transition-state theory on RPBE//r²SCAN+rVV10 gives the reaction GeH4(g) → GeH3* + H* (dissociative adsorption) at the two atoms of one dimer (bare Si and bare Si) on clean strained-Si (001) surface (2×1, −3.0% in-plane strain) (2.22 nm² supercell) (remark: r2SCAN+rVV10 missed its lab check on barriers) a log10(rate/s⁻¹) per free site from the gas at 1 Torr, 400 °C of -0.5, a log10(rate/s⁻¹) per free site from the gas at 1 Torr, 600 °C of 0.3, a log10(rate/s⁻¹) per free site from the gas at 1 Torr, 800 °C of 0.9 and a log10(rate/s⁻¹) per free site from the gas at 1 Torr, 1000 °C of 1.3.
transition-state theory on r²SCAN+rVV10 gives the reaction O-SiH(NMe2)2* + H2O → O-SiH(NMe2)(OH)* + HNMe2 (co-reactant's ligand exchange; following O-H* + SiH(NMe2)3 → O-SiH(NMe2)2* + HNMe2; the grafted Si is bonded to one O of the surface) on α-cristobalite SiO$_2$(101) terminated by 4.9 non-geminal single silanol groups per nm² (1.63 nm² supercell) (remark: this method missed its lab check on barriers; a higher saddle may lie on the way) a log10(rate/s⁻¹) per free site from the gas at 1 Torr, 100 °C of -0.1, a log10(rate/s⁻¹) per free site from the gas at 1 Torr, 200 °C of 0.1, a log10(rate/s⁻¹) per free site from the gas at 1 Torr, 300 °C of 0.3, a log10(rate/s⁻¹) per free site from the gas at 1 Torr, 400 °C of 0.4, a log10 k (s⁻¹) for barrier crossing from the adsorbed state, 100 °C of 1.4 and a log10 k (s⁻¹) for barrier crossing from the adsorbed state, 200 °C of 3.6.